{"compound": "CrInAl₂", "space_group": "#139", "method": "r2SCAN", "volume per atom [Å³ per atom]": 16.9}
{"compound": "gamma-MgH2", "space_group": "Pbcn", "system": "+1.6% uniaxial strain along [010]", "method": "vdW-DF-cx", "calculated lowest direct bandgap [eV]": 4.094}
{"compound": "Mn3Co2PtNi2", "space_group": "Fmmm", "method": "PBEsol+DMFT", "maximum long-time d-shell magnetic moment in the paramagnetic phase [Bohr magnetons]": 3.185, "maximum instantaneous local moment of a d shell [Bohr magnetons]": 3.428}
{"compound": "Au₅AsS₄", "space_group": "#2", "method": "PBEsol", "volume per atom [Å³ per atom]": 19.3}